LDA predicts that ZrCo2Si2 (I4/mmm) (under uniaxial strain of -3% in the [100] direction, other dimensions fixed) has a density of states within about 0.2 eV of the Fermi level of 0.485 states/eV per atom. AM05 predicts that SnAg3Sr4 (Pmm2) (under biaxial strain of +3% in the (001) plane) has a density of states within about 0.2 eV of the Fermi level of 0.694 states/eV per atom. B3LYP gives monoclinic lanthanum tantalate a computed band gap of 5.29 eV. PET-OMat-S (machine-learned potential) gives NpAsS (P4/nmm) (+0.5% biaxial strain in the (001) plane) an energy relative to the unstrained cell of 0.736 meV/atom and a mean in-plane stress, positive in tension of 1.151 GPa. GFN1-xTB (tight binding) gives CuAu-ordered GaP0.5As0.5 (under biaxial strain of +2% in the (001) plane) an energy relative to the unstrained cell of 5.244 meV/atom and a mean in-plane stress, positive in tension of 1.774 GPa. r2SCAN+rVV10 predicts that carbon monoxide (CO) (Pnma) has a volume of 19.0 Å³/atom. MS-PBEl predicts that PtRh2V3 (P4/mmm) has a formation energy of -0.52 eV/atom. vdW-DF gives Mo4Al2Nb3 (P-3m1) (uniaxially strained by -1.5% along [1-100]) a density of states within about 0.2 eV of the Fermi level of 0.644 states/eV per atom. r2SCAN predicts that Co7Cr (P4/mmm) (under biaxial strain of +3% in the (001) plane) has a density of states within about 0.2 eV of the Fermi level of 0.870 states/eV per atom, a spin polarisation near the Fermi level of -1.15 % and a largest spin moment on one atom of 2.658 μB. PBEsol predicts that Zn3Mg4O7 (R3m) (under biaxial strain of -3% in the (11-20) plane) has a hole mass (harmonic mean over directions) of 1.198 m_e, an energy relative to the unstrained cell of 20.08 meV/atom and a mean in-plane stress, positive in tension of -11.48 GPa. r2SCAN gives Ga3In3P5As (P3m1) a hole mass (harmonic mean over directions) of 0.187 m_e. PBEsol gives Sn3Ni4Sb (Pmm2) a density of states within about 0.4 eV of the Fermi level of 0.475 states/eV per atom.